Computed values

ZrMo2Fe9 in R-3m was studied in r2SCAN + spin-orbit coupling, where its Zr orbital moment for magnetization along the c axis equals -0.019 μ_B, its Mo orbital moment for magnetization along the c axis equals 0.008 μ_B, its Zr orbital moment for magnetization along the a axis equals -0.015 μ_B and its Mo orbital moment for magnetization along the a axis equals 0.012 μ_B.

Within r2SCAN, Li4MgPt2Zn in P-4m2 is found to have a Pt-site V_zz of 5.68 ×10²¹ V/m² and a η_Q(Pt) of 0.53.

Sc2Au2Zn15 in R-3m was studied in r2SCAN, where its absolute value of the nuclear quadrupole coupling constant of gold equals 36.5 MHz and its highest nuclear quadrupole resonance frequency of gold equals 18.3 MHz.

Within r2SCAN + spin-orbit coupling, Zr2FeIr in P4/mmm is found to have a Zr orbital moment for magnetization along the c axis of -0.011 μ_B, a Fe orbital moment for magnetization along the c axis of 0.036 μ_B, an Ir orbital moment for magnetization along the c axis of 0.031 μ_B, a Zr orbital moment for magnetization along the a axis of -0.019 μ_B, a Fe orbital moment for magnetization along the a axis of 0.027 μ_B and an Ir orbital moment for magnetization along the a axis of 0.037 μ_B.

Within r2SCAN, the AuPb2/4H-SiC(0001) contact is found to have an interface energy of 1.71 J/m2.

Cu2BeSiSe4 in I-42m was studied in GW (G0W0@r2SCAN), where its calculated VBM–CBM gap equals 1.9 eV.

Within r2SCAN + spin-orbit coupling, Y3MnGa12 in P4/mmm is found to have a Mn orbital moment for magnetization along the c axis of 0.019 μ_B and a Mn orbital moment for magnetization along the a axis of 0.020 μ_B.

SrAu2Ga2Sn in P-3m1 was studied in r2SCAN, where its Au-site V_zz equals 15.1 ×10²¹ V/m² and its η_Q(Au) equals 0.00.

Within r2SCAN, Ba2PdIr3O12 in R-3m is found to have a DOS(E_F) (with SOC) of 0.27 per eV per atom.

ordered Sr0.5Ca0.5N2 in C2 was studied in r2SCAN, where its Sr RMS displacement per axis at 298 K equals 0.083 Å, its Ca RMS displacement per axis at 298 K equals 0.092 Å and its N RMS displacement per axis at 298 K equals 0.096 Å.

Zr2Fe2Rh2GaAl in P-4m2 was studied in r2SCAN + spin-orbit coupling, where its Fe orbital moment for magnetization along the a axis equals 0.049 μ_B and its Rh orbital moment for magnetization along the a axis equals 0.005 μ_B.

Within r2SCAN, LaNiPtSb2 in P4/nmm is found to have a Pt-site V_zz of -7.27 ×10²¹ V/m² and a η_Q(Pt) of 0.00.

Sm2Cr2C3 in C2/m was studied in r2SCAN (remark: With all its spins parallel, the crystal lies 12 meV per spin above this order in r2SCAN, which is far more than in the model. So its spins don't follow the model, and none of these values can be relied on), where its paramagnetic Curie temperature θ_p with 4f moments omitted equals 363 K.

Within r2SCAN + spin-orbit coupling, Fe5Ir in Cmmm is found to have a MCA constant of 2.21 MJ/m³, a magneto-crystalline anisotropy energy E_MCA of 0.20 meV per magnetic atom, an anisotropy field B_a of 2.4 T, a hardness parameter κ of 0.72 and a theoretical maximum energy product of 1053 kJ/m³.

Within HSE06, Cr on Zr's site in amorphous ZrO2 (mean over sites) (remark: this method missed its lab check; a learned potential made the glass) is found to have a vertical defect level above E_v, charge state -1 to 0 of 0.60 eV, an E_c − E_vert(-1→0) of 4.61 eV, a vertical defect level above E_v, charge state -1 to -2 of 5.11 eV, an E_c − E_vert(-1→-2) of 0.07 eV, a vertical defect level above E_v, charge state -2 to -1 of 2.28 eV and an E_c − E_vert(-2→-1) of 2.93 eV.

Within r2SCAN, gold-197 Mössbauer spectra of Ti2Cu2AuZn2 in R-3m is found to have a nuclear quadrupole splitting of Au of 0.24 mm/s, an Au-site V_zz of 2.17 ×10²¹ V/m² and a η_Q(Au) of 0.42.